First-principles data

When LuSnSbO6 in P312 is calculated with r2SCAN meta-GGA, the mass density is 7.43 g/cm^3 and the cohesive energy of the solid is 5.35 eV/atom.
When USb2O6 in C2/m, no. 12 is calculated with r²SCAN+rVV10, the mass density is 7.26 g/cm^3, the ΔE vs. competing phases is 7 meV atom⁻¹ and the cohesive energy of the solid is 5.47 eV/atom.
When Al4GeAs2I2 in C222_1, no. 20 is calculated with r²SCAN+rVV10, the mass density is 3.92 g/cm^3, the ΔE vs. competing phases is 29 meV atom⁻¹ and the cohesive energy of the solid is 3.58 eV/atom.
We ran r2SCAN meta-GGA on C15 LaIr2 and found that its mass density is 15.22 g/cm^3, its ΔE vs. competing phases is -117 meV atom⁻¹, its cohesive energy of the solid is 6.84 eV/atom and its density of states at the Fermi energy is 0.31 per eV per atom.
When LaTa7W2 in P4/nmm, no. 129 is calculated with r2SCAN meta-GGA, the mass density is 15.35 g/cm^3, the ΔE vs. competing phases is 84 meV atom⁻¹, the cohesive energy of the solid is 7.52 eV/atom and the density of states at the Fermi energy is 1.12 per eV per atom.
When Sc2AlSi2 in P4/mbm is calculated with r2SCAN meta-GGA, the mass density is 3.32 g/cm^3, the ΔE vs. competing phases is -24 meV atom⁻¹ and the density of states at the Fermi energy is 0.30 per eV per atom.
When antiperovskite La3AlN in Pm-3m is calculated with r2SCAN meta-GGA, the mass density is 5.73 g/cm^3, the ΔE vs. competing phases is -65 meV atom⁻¹, the cohesive energy of the solid is 4.92 eV/atom and the density of states at the Fermi energy is 0.46 per eV per atom.
When ZrGeSb in Pnma, no. 62 is calculated with DFT (PBEsol), the mass density is 7.63 g/cm^3 and the density of states at the Fermi energy is 0.43 per eV per atom.
When RbGeCl3 in R3m, no. 160 is calculated with r²SCAN+rVV10, the mass density is 2.98 g/cm^3, the ΔE vs. competing phases is 36 meV atom⁻¹ and the cohesive energy of the solid is 3.29 eV/atom.
When TiCoNi2 in P4/mmm, no. 123 is calculated with r2SCAN meta-GGA, the mass density is 8.18 g/cm^3, the ΔE vs. competing phases is 34 meV atom⁻¹, the cohesive energy of the solid is 5.02 eV/atom and the density of states at the Fermi energy is 0.43 per eV per atom.
When BaTh2Au3Si3 in P-6m2, no. 187 is calculated with DFT (PBE), the mass density is 9.81 g/cm^3, the ΔE vs. competing phases is 26 meV atom⁻¹, the cohesive energy of the solid is 4.88 eV/atom and the density of states at the Fermi energy is 0.52 per eV per atom.
When Li2MoN2 in P63/mmc is calculated with r2SCAN meta-GGA, the mass density is 5.26 g/cm^3 and the cohesive energy of the solid is 4.47 eV/atom.
When Cs6S11 in P1 is calculated with r²SCAN+rVV10, the mass density is 3.37 g/cm^3, the ΔE vs. competing phases is 38 meV atom⁻¹ and the cohesive energy of the solid is 3.15 eV/atom.
We ran r2SCAN meta-GGA on La2C in R-3m, no. 166 and found that its mass density is 5.72 g/cm^3, its cohesive energy of the solid is 5.38 eV/atom and its density of states at the Fermi energy is 0.60 per eV per atom.
When YNiSiH in P4/nmm, no. 129 is calculated with r2SCAN meta-GGA, the mass density is 5.36 g/cm^3, the cohesive energy of the solid is 4.76 eV/atom and the density of states at the Fermi energy is 0.427 per eV per atom.
We ran r2SCAN meta-GGA on La3Au4Ge4 in P-4m2 and found that its mass density is 9.94 g/cm^3, its ΔE vs. competing phases is 7 meV atom⁻¹, its cohesive energy of the solid is 4.54 eV/atom and its density of states at the Fermi energy is 0.38 per eV per atom.
We ran r²SCAN+rVV10 on CaO2 in I4/mmm, no. 139 and found that its mass density is 3.39 g/cm^3, its ΔE vs. competing phases is 57 meV atom⁻¹ and its cohesive energy of the solid is 4.79 eV/atom. Experimentally, it has a density of 3.23 g/cm³.
We ran DFT (PBE) on PdCu5 in P-6m2 and found that its mass density is 9.27 g/cm^3, its ΔE vs. competing phases is 58 meV atom⁻¹, its cohesive energy of the solid is 3.56 eV/atom and its density of states at the Fermi energy is 0.38 per eV per atom.
We ran r²SCAN+rVV10 on PaOI2 in R3m and found that its mass density is 7.67 g/cm^3, its ΔE vs. competing phases is -63 meV atom⁻¹ and its cohesive energy of the solid is 5.37 eV/atom.
We ran r²SCAN+rVV10 on NaCaAs in F-43m, no. 216 and found that its mass density is 2.80 g/cm^3, its ΔE vs. competing phases is -31 meV atom⁻¹ and its cohesive energy of the solid is 3.18 eV/atom.
We ran r2SCAN meta-GGA on ScRhP in P-62m, no. 189 and found that its mass density is 6.58 g/cm^3, its ΔE vs. competing phases is 7 meV atom⁻¹, its cohesive energy of the solid is 5.67 eV/atom and its density of states at the Fermi energy is 0.63 per eV per atom.
We ran r2SCAN meta-GGA on Th3In2Po3 in P4/mmm, no. 123 and found that its mass density is 9.41 g/cm^3, its cohesive energy of the solid is 4.37 eV/atom and its density of states at the Fermi energy is 0.549 per eV per atom.
We ran r2SCAN meta-GGA on TaBO4 in I4_1/amd, no. 141 and found that its mass density is 8.00 g/cm^3, its ΔE vs. competing phases is -64 meV atom⁻¹ and its cohesive energy of the solid is 7.14 eV/atom. Experimentally, TaBO4 (I41/amd) has a density of 7.86 g/cm³ (behierite).
When CoNi2Al3 in P-3m1, no. 164 is calculated with r2SCAN meta-GGA, the mass density is 6.07 g/cm^3, the ΔE vs. competing phases is 12 meV atom⁻¹, the cohesive energy of the solid is 4.76 eV/atom and the density of states at the Fermi energy is 0.28 per eV per atom.
We ran r²SCAN+rVV10 on KTlBr2 in R-3m and found that its mass density is 4.71 g/cm^3, its ΔE vs. competing phases is 19 meV atom⁻¹ and its cohesive energy of the solid is 3.01 eV/atom.
When K2PtGe in P-3m1, no. 164 is calculated with r2SCAN meta-GGA, the mass density is 4.38 g/cm^3, the ΔE vs. competing phases is 16 meV atom⁻¹, the cohesive energy of the solid is 3.17 eV/atom and the density of states at the Fermi energy is 0.31 per eV per atom.
When Ni4Sb3Te3 in Pm, no. 6 is calculated with r2SCAN meta-GGA, the mass density is 7.54 g/cm^3, the ΔE vs. competing phases is 32 meV atom⁻¹, the cohesive energy of the solid is 3.53 eV/atom and the density of states at the Fermi energy is 0.49 per eV per atom.
When K3Na2AlO4 in P4_2/nnm, no. 134 is calculated with DFT (PBE), the mass density is 2.28 g/cm^3, the ΔE vs. competing phases is 118 meV atom⁻¹ and the cohesive energy of the solid is 3.68 eV/atom.
When Ta4Nb2Hg3C3 in P-3m1 is calculated with r2SCAN meta-GGA, the mass density is 13.44 g/cm^3, the ΔE vs. competing phases is 58 meV atom⁻¹, the cohesive energy of the solid is 6.18 eV/atom and the density of states at the Fermi energy is 0.53 per eV per atom.
When LiTiO2 in I4_1/amd, no. 141 is calculated with DFT (PBE), the mass density is 4.10 g/cm^3, the ΔE vs. competing phases is -24 meV atom⁻¹, the cohesive energy of the solid is 5.92 eV/atom and the density of states at the Fermi energy is 0.31 per eV per atom. When LiTiO2 (Fm-3m) is measured, the density is 3.8 g/cm³ (powder, cubic, disordered Li and Ti).
When Ag2HgOBr2 in Cmc2_1, no. 36 is calculated with r²SCAN+rVV10, the mass density is 6.93 g/cm^3, the ΔE vs. competing phases is 53 meV atom⁻¹ and the cohesive energy of the solid is 2.54 eV/atom.
When Pb2BiF7 in I4, no. 79 is calculated with r2SCAN meta-GGA, the mass density is 8.22 g/cm^3 and the ΔE vs. competing phases is -3 meV atom⁻¹.